{"formula": "rock-salt AgF", "xc": "vdW-DF-cx", "TO phonon at Γ [cm⁻¹]": 191, "measured": "zone-centre TO phonon = 176 cm⁻¹ (low temperature)"}
{"formula": "kyawthuite (BiSbO4)", "sg": "C2/c", "xc": "PBE", "remark": "the highest polar mode's", "TO phonon at Γ [cm⁻¹]": 648}
{"formula": "nantokite (CuCl)", "xc": "HSE06+D3", "TO phonon at Γ [cm⁻¹]": 174, "measured": "zone-centre TO phonon = 156 cm⁻¹"}
{"formula": "cubic ZnTe", "xc": "OFR2", "TO phonon at Γ [cm⁻¹]": 181, "measured": "zone-centre TO phonon = 177 cm⁻¹ (sphalerite)"}
{"formula": "α-Cr2O3", "xc": "PBE+U", "remark": "the highest polar mode's", "TO phonon at Γ [cm⁻¹]": 579}
{"formula": "orthorhombic ZrSnS3", "sg": "Pnma, No. 62", "xc": "PBEsol", "remark": "the highest polar mode's", "TO phonon at Γ [cm⁻¹]": 331}
{"formula": "chalcopyrite-type ZnSnP2", "xc": "r²SCAN+D3", "remark": "the highest polar mode's", "TO phonon at Γ [cm⁻¹]": 363}
{"formula": "CaF2", "sg": "Fm-3m", "xc": "r²SCAN-L", "TO phonon at Γ [cm⁻¹]": 259, "measured": "zone-centre TO phonon = 258 cm⁻¹ (fluorite, far-IR reflectance)"}
{"formula": "wurtzite AlN", "sg": "P63mc, No. 186", "xc": "PBEsol", "remark": "the highest polar mode's", "TO phonon at Γ [cm⁻¹]": 662, "measured": "zone-centre TO phonon = 667 cm⁻¹ (wurtzite, E1, whisker, Raman scattering)"}
{"formula": "orthorhombic LiNiPO4", "sg": "Pnma, No. 62", "xc": "RPBE", "remark": "the highest polar mode's", "TO phonon at Γ [cm⁻¹]": 1055}
{"formula": "cubic Co3O4", "sg": "Fd-3m, No. 227", "xc": "PBE+U", "remark": "the highest polar mode's", "TO phonon at Γ [cm⁻¹]": 636}
{"formula": "zinc-blende AlSb", "xc": "PBE0", "TO phonon at Γ [cm⁻¹]": 321, "measured": "zone-centre TO phonon = 319 cm⁻¹ (300 K)"}